compound, space group, method, high-frequency dielectric constant ε_∞ (r2SCAN), lab value
α-AlF3, -, r²SCAN, 1.93, -
La3YSe6, R-3, r²SCAN, 5.97, -
chalcopyrite MgSnAs2, I-42d, r²SCAN, 9.72, -
Ga2TeS2, I4_1md, r²SCAN, 5.83, -
Mg2CdTeS2, Cmc2_1, r²SCAN, 4.89, -
RuIn3, P4_2/mnm, r²SCAN, 21.70, -
MgCd2Te3, Cc, r²SCAN, 6.44, -
ordered PbZr0.4Ti0.6O3, Pmm2, r²SCAN, 5.81, -
KCu2VSe4, Ama2, r²SCAN, 6.82, -
Li2HfO3, Cmmm, r²SCAN, 3.54, -
Al2WO6, P42/mnm, r²SCAN, 4.49, -
MgO, F-43m, r²SCAN, 2.85, MgO (phase not stated): electronic permittivity = 2.95 (optical frequencies)